compound & symmetry & functional & calculated lowest direct bandgap [eV] \\
\hline
ordered Mg0.2Hg0.8Se & R3m & HSE06 & 0.248 \\